Computed values

Within r²SCAN, Ag1 Ti1 Zr1 [#107] is found to have a ρ(300 K) of 24 μΩ·cm.